{"compound": "TiBr2Cl", "space_group": "No. 1", "method": "r²SCAN+D3(BJ)", "net magnetic moment [μB/atom]": 0.25}
{"compound": "Cs2ZrBrCl5", "space_group": "No. 8", "method": "PBEsol", "remark": "doubtful", "hole mass (harmonic mean over directions) [m_e]": 2.371}